LiAuS (Fddd), Cd_Li, on 1 of 8 sublattice sites | PET-OMat-S (machine-learned potential) | energy of substitution 2.1 eV
MgSn4GeO6 (Pmm2), F_O (next to 2 Mg), on 1 of 12 sublattice sites | DFT (LDA) (remark: doubtful: it includes the strain energy of another functional's geometry) | energy of substitution -0.3 eV